Calculated properties

Compound & System & Theory & Remark & Result \\
\hline
SOCl2 adsorbed on bare Cu(111) & coverage 1.14 per nm², reacted: split into SO (on Cu) and 2 × Cl (on Cu), 2 S-Cl bonds opened & r2SCAN+rVV10 & - & Bader net charge of the original adsorbate -1.74 e; Δφ upon adsorption 0.48 eV \\
F$_{2}$ on a hydroxylated hexagonal La$_{2}$O$_{3}$(0001) slab with 10.0 surface OH per nm² & coverage 0.83 per nm², reacted: split into 2 × F (on La), 1 F-F bond opened & r2SCAN+rVV10 & one of several forms of this termination; the surface is metastable, as it has a lower form & Bader net charge of the original adsorbate -1.63 e; shift in the local vacuum level above the surface upon adsorption 0.96 eV \\